Calculated properties

Compound & Space group & Method & Enthalpy of formation [eV atom⁻¹] \\
\hline
Li$_2$TlNO$_4$ & I$\bar{4}$2m, #121 & DFT-PBEsol & -0.94 \\